Simulation summary

crystal & space group & method & isotropic shear modulus μ (Hill approximation) [GPa] & polycrystalline Young's modulus (Hill) [GPa] & C11 [GPa] & C12 [GPa] & C13 [GPa] & C33 [GPa] \\
\hline
tetragonal LaRhTl₄Si₂ & P4/mmm, tetragonal & HSE06 & 13.34 & 37.50 & 77.56 & 71.65 & 53.38 & 82.02 \\